Computed values

crystal	space group	theory	result
Na2SbB3O8	P2_1/c	r2SCAN meta-GGA	energy of formation -2.3 eV per atom
rubidium silver molybdenum bromide (RbAg2MoBr8)	P-1	r2SCAN+U+rVV10	states at the Fermi level 0.44 per eV per atom
BaAg2Se2	I41/amd	HSE06 hybrid DFT	theoretical band gap 2.8 eV
intermetallic Ba2Al2Sn5	P4/mmm	r2SCAN meta-GGA	theoretical band gap with spin-orbit coupling 0.00 eV